Simulation summary

[r²SCAN+U] KBaCu3O6 in Cmcm: mean surface energy of the equilibrium morphology = 0.41 J m-2, area fraction of the dominant facet family in the Wulff shape = 71 %, degree of flatness of the equilibrium particle shape = 1.47, equilibrium morphology sphericity = 0.72, formation energy at a particle size of 5 nm = -1.216 eV atom⁻¹
[r²SCAN+rVV10] AlBe3Cu3SiTe8 in P-4: shear modulus = 33 GPa, Young modulus = 85 GPa